r2SCAN gives Ni3Cu3Sn2 (space group R-3m) (at 2.5 GPa) a density of states within about 0.2 eV of the Fermi energy of 0.407 states/eV per atom.